formula  space group  system  functional  result
Ca2FeIrO6  No. 12  193Ir Mössbauer resonance  r²SCAN  Ir Mössbauer isomer shift with respect to iridium metal -0.11 mm/s
LiY2Ir  No. 225  193Ir Mössbauer resonance  r²SCAN  Ir Mössbauer isomer shift with respect to iridium metal 1.91 mm/s; quadrupole splitting ΔE_Q of Ir 0.00 mm/s
YScIr2  P4/mmm  193Ir Mössbauer spectrum  r²SCAN  Ir Mössbauer isomer shift with respect to iridium metal 1.23 mm/s
BaSrIrO4  No. 107  193Ir Mössbauer resonance  r²SCAN  Ir Mössbauer isomer shift with respect to iridium metal -1.31 mm/s
Zr3Ir2CuGa2Al  No. 38  193Ir Mössbauer resonance  r²SCAN  Ir Mössbauer isomer shift with respect to iridium metal 1.48 mm/s
ScIr2Al  No. 123  193Ir Mössbauer resonance  r²SCAN  Ir Mössbauer isomer shift with respect to iridium metal 0.07 mm/s
MgHfIr2  No. 225  193Ir Mössbauer resonance  r²SCAN  Ir Mössbauer isomer shift with respect to iridium metal 0.45 mm/s; quadrupole splitting ΔE_Q of Ir 0.00 mm/s
Ca8IrIn2  No. 12  193Ir Mössbauer resonance  r²SCAN  Ir Mössbauer isomer shift with respect to iridium metal 1.76 mm/s